Computed values

With r²SCAN, we obtain for orthorhombic AlSr2LiSi2 (Ibam) a heat of formation of -0.49 eV per atom. Calculations on rhombohedral PtY2Te2 (R-3m) with PBE yield a heat of formation of -1.05 eV per atom. Calculations on tetragonal BeMgSiO4 (I-4) with r²SCAN yield a heat of formation of -2.99 eV per atom. With r²SCAN+U, we obtain for Sr2NiPoO6 (I4/m) a heat of formation of -1.99 eV per atom. Calculations on K3Cu4Fe2S6 (C2/m) with r²SCAN yield a heat of formation of -0.82 eV per atom. Calculations on Na2BiO2Cl (P-1) with HSE06+D3 yield a heat of formation of -1.58 eV per atom. With r²SCAN, we obtain for orthorhombic CuTcKH9 (Amm2) a heat of formation of -0.11 eV per atom. Calculations on triclinic BaGe3P2S4 (P1) with r²SCAN+rVV10 yield a heat of formation of -0.64 eV per atom.